Simulation summary

Randomly distributed Si_Zr substitutional defects in zirconium disilicide (space group Cmcm, No. 63) (11.8 per 100 lattice sites, or 35% of the Zr sites) was studied in LDA on PBEsol geometries (remark: the lattice partly rebuilt itself on relaxing; not fully relaxed), where its density of states at the Fermi level equals 0.31 states/(eV atom).
A suspended (100)-oriented film, 1.8 nm in thickness, of hafnium mononitride (space group Fm-3m, No. 225) (8 atomic layers) was studied in RPBE on rescaled r²SCAN geometries, where its density of states at the Fermi level equals 0.293 states/(eV atom).
Within PBEsol, B atoms randomly occupying interstitial sites in cobalt (space group P6_3/mmc, No. 194) (6.2 per 100 lattice sites, begun with parallel moments) (remark: many defects may have changed form on relaxing; not fully relaxed) is found to have a density of states at the Fermi level of 0.87 states/(eV atom).
Within PBEsol + non-self-consistent spin-orbit coupling on rescaled r²SCAN geometries, a suspended (0001)-oriented film, 1.08 nm in thickness, of osmium (space group P6_3/mmc, No. 194) (5 atomic layers, with 7.7 N atoms/nm² adsorbed in an ordered layer on the top face) is found to have a density of states at the Fermi level (per atom of the conductor) of 0.838 states/(eV atom).
Randomly distributed I_Mo substitutional defects in molybdenum (space group Im-3m, No. 229) (3.0 per 100 lattice sites) was studied in r²SCAN on PBEsol geometries, where its density of states at the Fermi level equals 0.56 states/(eV atom).
Within PBEsol + non-self-consistent spin-orbit coupling on rescaled r²SCAN geometries, a suspended (111)-oriented film, 1.16 nm in thickness, of tantalum monocarbide (space group Fm-3m, No. 225) (9 atomic layers, both faces Ta-terminated) is found to have a density of states at the Fermi level of 0.405 states/(eV atom).
A free-standing 0.63 nm diameter [0001] nanowire of Al3Ir (space group P63/mmc) (16 atoms per repeat, as Al12Ir4) was studied in PBEsol on rescaled r²SCAN geometries (remark: partly reconstructed from the ideal cut), where its density of states at the Fermi level (broadened, with the Fermi level inside its gap) equals 0.305 states/(eV atom).
A suspended (110)-oriented film, 3.95 nm in thickness, of iridium (space group Fm-3m, No. 225) (29 atomic layers) was studied in r²SCAN (remark: a lower magnetic state may have been missed), where its density of states at the Fermi level equals 0.963 states/(eV atom).
Within PBEsol, randomly distributed Ar_Sc substitutional defects in scandium trialuminide (space group Pm-3m, No. 221) (5.8 per 100 lattice sites, or 23% of the Sc sites) (remark: many defects may have changed form on relaxing) is found to have a density of states at the Fermi level of 0.34 states/(eV atom).
Within LDA on PBEsol geometries, randomly placed Ni atoms on Ti sites in TiSi2 (space group Fddd) (2.9 per 100 lattice sites, or 9% of the Ti sites) is found to have a density of states at the Fermi level of 0.37 states/(eV atom).
A free-standing [0001] nanowire (d = 0.82 nm) of Pd2Al3 (space group P-3m1, No. 164) (17 atoms per repeat, as Al10Pd7) was studied in RPBE on rescaled r²SCAN geometries, where its density of states at the Fermi level equals 0.510 states/(eV atom).
Within r²SCAN, a suspended (100)-oriented film, 0.72 nm in thickness, of triniobium aluminide (space group Pm-3n, No. 223) (5 atomic layers, both faces Al/Nb-terminated) (remark: magnetic here, unlike the bulk, perhaps spuriously; functionals differ widely on its moments) is found to have a density of states at the Fermi level of 0.872 states/(eV atom).